{"compound": "gaseous WOF2", "method": "r2SCAN-D4//PBE0-D3(BJ)", "energy of the triplet relative to the singlet [kJ/mol]": 18.1}
{"compound": "isolated neutral B–O diatomic system", "system": "lab energies for B on stationary O, classical scattering off the repulsive wall of the lowest electronic state found", "method": "scalar-relativistic r2SCAN", "remark": "not checked against measurements", "nuclear stopping power per unit atomic number density at 168 eV [eV Å²]": 91.1, "nuclear stopping power per unit atomic number density at 503 eV [eV Å²]": 136, "nuclear stopping power per unit atomic number density at 1676 eV [eV Å²]": 157, "nuclear stopping power per unit atomic number density at 5027 eV [eV Å²]": 152}
{"compound": "initially unpassivated, dimerized germanium (100) in the buckled p(2×2) structure, after adsorbing 6.3 hydrogen atoms per nm²", "system": "removal of one surface atom as GeH2(g), lateral cell area of 1.28 nm²", "method": "HSE06//r2SCAN+rVV10", "remark": "not checked against measurements; an upper bound", "lowest removal energy found among the sites, with any ligands supplied by the surface [eV]": 5.02}
{"compound": "the aqueous equilibrium [Sr(H2O)9]²⁺ + C2H4NO2⁻ ⇌ [Sr(C2H4NO2)(H2O)7]⁺ + 2 H2O", "system": "ligand, in any protonation state: glycinate", "method": "ωB97M-V/C-PCM//B3LYP-D4 with no outer waters", "remark": "the same calculation in ωB97M-V/SMD missed its lab check", "base-10 logarithm of the binding constant K at 25 °C": 8.1}
{"compound": "OSG network (SiCOH) of composition Si27C18O45H54 with 1.5 silicon atoms per CH3 group", "system": "reaction Si-O + H2 → Si-H + H-O of one molecule with one Si-O bond, single representative site, Si-O length 1.64 Å, attacked Si coordination 3 O + 1 C, leaving O coordination 2 Si, Si-O-Si angle 134 deg, intact molecule beside the bond", "method": "r2SCAN+rVV10", "remark": "the glass is a bond-switching model", "attacked-Si Bader charge [e]": 3.15, "Bader charge of the leaving oxygen [e]": -1.64, "AIM charge on the attacking hydrogen atom from the reactant molecule [e]": 0.00, "Bader effective charge of the H atom that undergoes transfer [e]": 0.00}
{"compound": "bixbyite In2O3", "system": "substitutional cobalt impurity at the indium site, global-minimum configuration found for each charge state", "method": "r2SCAN", "remark": "not checked against measurements", "relaxation volume of the defect with charge +1, electron chemical potential at the VBM [Å3]": -11.8, "relaxation volume at charge +1, Fermi level at the bottom of the conduction band [Å3]": -6.4}
{"compound": "amorphous indium gallium zinc oxide with an atomic ratio of In:Ga:Zn = 3:2:1", "system": "O atom (neighbours Ga at 1.84 Å (which has 3 O), In at 2.05 Å (6 O), In at 2.28 Å (6 O); 3.01 Å from the defect) at an O vacancy (charge +1; the missing O was bonded to 2 In, 1 Ga and 1 Zn; nearest metals Ga at 2.0 Å, Zn at 2.5 Å, In at 2.7 Å, In at 3.1 Å and In at 3.6 Å)", "method": "r2SCAN", "remark": "not checked against measurements; a learned potential made the glass; it may ionize in a larger cell; this form is never the stable one in HSE06", "A_iso(¹⁷O) [MHz]": -59.9, "principal ¹⁷O HFCC (smallest in magnitude) [MHz]": -52.0, "principal ¹⁷O HFCC (middle in magnitude) [MHz]": -52.5, "largest-magnitude ¹⁷O A-tensor principal component [MHz]": -75.2}
{"compound": "β-Si3N4(0001) with mixed NH2 (6.0 per nm²) and NH (6.0 per nm²) termination", "system": "reaction N-SiH(NMe2)2* + H → N-SiH(NMe2)(NMeCH2)* + H2 (hydrogen abstraction by a radical; following N-H* + SiH(NMe2)3 → N-SiH(NMe2)2* + HNMe2; the grafted Si is bonded to one NH of the surface), 1.50 nm² slab cell", "method": "rev-vdW-DF2//r2SCAN+rVV10", "remark": "not checked against measurements", "E_a from the adsorbed state [eV]": -0.02, "transition-state energy relative to the separated reactants [eV]": -0.19, "reverse barrier height with respect to the products in their adsorbed state [eV]": 0.53, "maximum uphill energy along the full pathway through desorption, from any state to any later one [eV]": 0.04}
{"compound": "ScCl2(SH) → ScCl2 + SH (gas phase)", "method": "r2SCAN-D4//ωB97X-D3(BJ)", "remark": "not checked against measurements", "ΔE_diss(0 K) [eV]": 4.02}
{"compound": "polar orthorhombic (Pca21) HfO2 with Lu on 3.12% of the cation sites and Ta on 3.12% of the cation sites", "system": "stress-free, one quasi-random Hf30LuTaO64 cell, uniform polarization reversal through the tetragonal structure", "method": "HSE06 on r2SCAN+rVV10 geometries", "remark": "not checked against measurements", "energy barrier for polarization reversal [meV per formula unit]": 75.1}
{"compound": "H-decorated O vacancy near the interface of amorphous SiO2 on amorphous InGaZnO4", "system": "2.2 Å from interface 1 on the amorphous InGaZnO4 side", "method": "HSE06", "remark": "one site in one model; a lower structure may be missing; the passivant doesn't stay bonded at the defect; includes a wider rearrangement of the stack; its depth differs with its charge; not checked against measurements", "binding energy of H relative to a free H atom (positive if bound), charge state +2 before and after binding [eV]": 1.94, "H binding energy with E_F at the valence band edge of a-InGaZnO4 (free-atom reference, positive = bound) [eV]": 5.73, "detachment energy of hydrogen as a free atom when the Fermi level lies at midgap of amorphous InGaZnO4 [eV]": 4.41}
{"compound": "gas-phase reaction GaCl2(NHMe) → GaHCl2 + HN=CH2", "method": "ωB97M(2)//PBE0-D3(BJ)", "remark": "not checked against measurements", "ΔH_298K for the reaction [kJ/mol]": 145.1}